{"compound": "Rb4MoSe3S", "space_group": "R3m, No. 160", "method": "PBE", "remark": "doubtful", "CBM effective mass [m₀]": 0.99}
{"compound": "ordered Sc0.6Al0.1In0.3N", "space_group": "Amm2, No. 38", "method": "mBJ", "directionally averaged hole effective mass (harmonic mean) [m₀]": 0.607}
{"compound": "zinc-blende copper(I) chloride", "system": "(110) surface, film 13.1 angstroms in thickness", "expt.": "bulk CuCl (F-43m): band gap 3.31 eV", "method": "PBE", "computed min. direct gap [eV]": 1.171}
{"compound": "griceite (lithium fluoride)", "system": "(110) surface, film 7.2 angstroms in thickness", "expt.": "LiF (Fm-3m): surface energy 0.34 J/m² (single crystal)", "method": "SevenNet-l3i5 (machine-learned potential)", "surface formation energy [J m⁻²]": 0.76}
{"compound": "ordered MoS1.5Se0.5", "space_group": "C2/m, No. 12", "method": "LDA", "cell volume per atom [Å3/atom]": 17.7}
{"compound": "NiZnAl4", "space_group": "I422, No. 97", "system": "(100) surface, film 12.1 angstroms in thickness", "method": "LDA", "density of states within about 0.2 eV of the Fermi energy [states/eV per atom]": 0.440}
{"compound": "CoNiSi4", "space_group": "R-3m, No. 166", "system": "(11-20) surface, film 7.5 angstroms in thickness", "method": "PBEsol", "avg. NN distance rNN [Å]": 2.300, "slab thickness between the outermost nuclei [Å]": 5.765, "minimum distance between any two atoms [Å]": 2.273}
{"compound": "tungsten digermanide", "space_group": "I4/mmm, No. 139", "system": "neutral B interstitial (B_i), W-rich case, periodic cell with 27 atoms", "method": "LDA", "remark": "doubtful: it includes the strain energy of another functional's geometry", "E_f [eV]": 3.43}
{"compound": "CoNiTi2O6", "space_group": "R3", "method": "CHGNet 0.3.0 (machine-learned potential)", "remark": "not the ground state", "Voigt–Reuss–Hill shear modulus [GPa]": 43.65, "VRH-averaged elastic modulus E [GPa]": 117.7, "max. Γ phonon freq. (computed cell) [1/cm]": 589.5, "enthalpy of mixing ΔH_mix from the R-3 end members CoTiO3 and NiTiO3 [meV atom⁻¹]": -2.328, "Poisson's ratio (Hill)": 0.348, "polycrystalline longitudinal sound velocity [km s⁻¹]": 6.169}
{"compound": "ordered AgAl0.5Ga0.5Se2", "space_group": "I-4, No. 82", "method": "MACE-MPA-0 (machine-learned potential)", "Voigt–Reuss–Hill shear modulus [GPa]": 16.02, "VRH-averaged elastic modulus E [GPa]": 43.27, "max. Γ phonon freq. (computed cell) [1/cm]": 325.7, "enthalpy of mixing ΔH_mix from the I-42d end members AgGaSe2 and AgAlSe2 [meV atom⁻¹]": -1.053, "Poisson's ratio (Hill)": 0.351, "polycrystalline longitudinal sound velocity [km s⁻¹]": 3.696}
{"compound": "CoNiCu", "space_group": "I4mm", "system": "(100) surface, 3.7 Å film", "method": "MACE-MPA-0 (machine-learned potential)", "surface formation energy [J m⁻²]": 2.08}
{"compound": "HfSSe", "system": "ultrathin sheet", "method": "LDA", "conduction band minimum below the vacuum level [eV]": 5.45}
{"compound": "ScAlSe3", "space_group": "P3m1, No. 156", "system": "ultrathin sheet, number of layers: 1", "method": "rSCAN", "remark": "doubtful", "conduction band minimum below the vacuum level [eV]": 3.09}
{"compound": "NbSeBr", "space_group": "F-43m, No. 216", "system": "(001) surface, film 5.2 angstroms in thickness", "method": "PBE", "electron work function [eV]": 4.67}
{"compound": "tin antimonide", "space_group": "I-4m2, No. 119", "system": "(100) surface, film 12.1 angstroms in thickness", "method": "PBE", "electron work function [eV]": 4.17}
{"compound": "BCT-zinc oxide", "system": "(100) surface, film 11.1 angstroms in thickness", "expt.": "ZnO (P63mc): electron affinity 4.3 eV", "method": "WC", "conduction band minimum below the vacuum level [eV]": 4.76}